DFT results

- BeHg3Te4 (space group I-42m, no. 121), point defect Va_Te: r2SCAN+rVV10 with HSE06 band edges (remark: further charges may be stable) zero phonon line (hole capture at charge -2) 0.44 eV, relaxation energy (hole capture at charge -2) 0.15 eV, emission peak if radiative (hole capture at charge -2) 0.30 eV, emission width at 300 K (hole capture at charge -2) 0.21 eV